First-principles data

* Rb2IrN2 (P-3m1, #164): r²SCAN formation energy from the elements -0.1 eV atom⁻¹
* manganese(IV) fluoride (P-421m, #113): r2SCAN+U calculated smallest valence-to-conduction band separation at the same k-point 2.75 eV
* ordered Hg0.5Zn0.5S (I-42d, #122): r2SCAN+rVV10 formation energy from the elements -0.6 eV atom⁻¹
* antimony selenide iodide (Pnma, #62): r2SCAN+D4 calculated density 5.57 g/cc; vs experimental value: density = 5.8 g/cm³ (single crystal)
* BaBi2Te4 (R-3m, #166): rev-vdW-DF2 formation energy from the elements -0.6 eV atom⁻¹
* SrLaCrO4 (I4mm, #107): r2SCAN+U magnetic moment 0.0 μB/atom
* BaPbUO6 (Cmcm): r²SCAN mean atomic volume 15 Å³/atom
* YCmBr6 (Pn-3): r2SCAN+rVV10 (remark: the magnetic order is undecided) largest atomic magnetic moment 6.74 μ_B, net magnetization 0.28 T, energy change from FM to the most stable non-FM ordering 0.0 meV per magnetic atom
* LiPdAs (P63/mmc): PBE magnetic moment 0.0 μB/atom
* Cu3FeF6 (R-3, #148): r2SCAN+U mean atomic volume 14 Å³/atom
* Li2MnCl4 (C2/m, #12): r²SCAN formation energy from the elements -1.9 eV atom⁻¹
* CsAuSe (I4/mmm, #139): HSE06 calculated smallest valence-to-conduction band separation at the same k-point 2.33 eV, calculated density 5.13 g/cc, energy above the convex hull of competing phases 22 meV atom⁻¹